Nb5C6 (P63/mcm), on the lattice of Nb5N6 | PBEsol | density of states within about 0.4 eV of the Fermi energy 0.390 states/eV per atom
C14 TiZn2 (P6_3/mmc) | optB86b-vdW (remark: doubtful) | density of states within about 0.4 eV of the Fermi energy 1.107 states/eV per atom
ζ-CrZn13 | LDA (VWN) | density of states within about 0.4 eV of the Fermi energy 0.327 states/eV per atom
Fe9CoPtPd (Pm) | LDA (VWN) | density of states within about 0.4 eV of the Fermi energy 0.952 states/eV per atom | spin polarization P close to the Fermi level -34.88 % | max. atomic spin moment m_s 2.704 Bohr magnetons
Mg3MnZn2O6 (P3m1), P3m1 order with 12% unlike pairs | r²SCAN | density of states within about 0.4 eV of the Fermi energy 0.019 states/eV per atom | max. atomic spin moment m_s 3.974 Bohr magnetons | total energy with respect to the P3m1 configuration with 25% unlike-atom pairs -0.348 meV per atom
W3MoS4Te4 (Pm), +1% uniaxial strain along [010] | PBE+D3(BJ) | density of states within about 0.4 eV of the Fermi energy 0.325 states/eV per atom | strain-induced change in total energy 0.959 meV per atom | tension-positive uniaxial stress 1.454 GPa
Hf2WMo3N6 (P3m1), -1.5% biaxial strain in the (0001) plane | optB88-vdW | density of states within about 0.4 eV of the Fermi energy 0.347 states/eV per atom
Nb3VO8 (Cmmm) | PBEsol | density of states within about 0.4 eV of the Fermi energy 0.471 states/eV per atom | spin polarization P close to the Fermi level 28.49 % | max. atomic spin moment m_s 1.838 Bohr magnetons
Au9In2Sn (P-3m1) | WC | density of states within about 0.4 eV of the Fermi energy 0.314 states/eV per atom
MnFe2Co2Ni7 (Pmmm), -2% biaxial strain in the (001) plane | PBE | density of states within about 0.4 eV of the Fermi energy 0.887 states/eV per atom | spin polarization P close to the Fermi level -36.42 % | max. atomic spin moment m_s 3.153 Bohr magnetons | strain-induced change in total energy 6.852 meV per atom | half-trace of the in-plane stress tensor (compression negative) -5.146 GPa
TiTaW2 (P-3m1), -1% uniaxial strain along [11-20] | PBEsol | density of states within about 0.4 eV of the Fermi energy 0.993 states/eV per atom | strain-induced change in total energy 1.158 meV per atom | tension-positive uniaxial stress -2.228 GPa
In3Te4 (Fd-3m) | r2SCAN+D4 | density of states within about 0.4 eV of the Fermi energy 0.323 states/eV per atom
Cu5FeSe6 (P3m1), +3% biaxial strain in the (0001) plane | PBE | density of states within about 0.4 eV of the Fermi energy 0.608 states/eV per atom | spin polarization P close to the Fermi level -32.40 % | max. atomic spin moment m_s 2.540 Bohr magnetons
NbW3S8 (P-6m2), -2.4% biaxial strain in the (0001) plane | GFN1-xTB (tight binding) (remark: doubtful: the average over energy may be far from the value at the Fermi level itself, and can even change the other way) | density of states within about 0.4 eV of the Fermi energy 0.271 states/eV per atom
Ca3Cu2O4Cl2 (I4/mmm), +0.5% biaxial strain in the (001) plane | PBEsol (remark: doubtful) | density of states within about 0.4 eV of the Fermi energy 0.152 states/eV per atom
TaReTe4 (P-3m1), at 6 GPa | SCAN | density of states within about 0.4 eV of the Fermi energy 0.715 states/eV per atom
WMo2ReS8 (P3m1), -0.5% biaxial strain in the (0001) plane | PBE | density of states within about 0.4 eV of the Fermi energy 0.251 states/eV per atom | max. atomic spin moment m_s 0.000 Bohr magnetons
As3Ga3N4Sb2 (P3m1) | r²SCAN | density of states within about 0.4 eV of the Fermi energy 0.314 states/eV per atom
HfZr3Se8 (C2/m), +1.8% shear strain between [100] and [010] | PBE (remark: doubtful) | density of states within about 0.4 eV of the Fermi energy 0.333 states/eV per atom
Hf3Ti5N8 (P2/m), +1% biaxial strain in the (001) plane | PBEsol | density of states within about 0.4 eV of the Fermi energy 0.389 states/eV per atom | strain-induced change in total energy 3.076 meV per atom | half-trace of the in-plane stress tensor (compression negative) 4.997 GPa
CrMnV2O7 (C2) | r²SCAN | density of states within about 0.4 eV of the Fermi energy 0.208 states/eV per atom | spin polarization P close to the Fermi level 99.88 % | max. atomic spin moment m_s 4.283 Bohr magnetons
Ge2SbGaTe5 (P3m1), P3m1 order with 20% unlike pairs | rVV10 | density of states within about 0.4 eV of the Fermi energy 0.397 states/eV per atom
Ta3Mo3Co7 (R3m) | LDA | density of states within about 0.4 eV of the Fermi energy 1.091 states/eV per atom
MoReS4 (P-3m1), at 6 GPa | PBE+D3(BJ) (remark: doubtful) | density of states within about 0.4 eV of the Fermi energy 0.419 states/eV per atom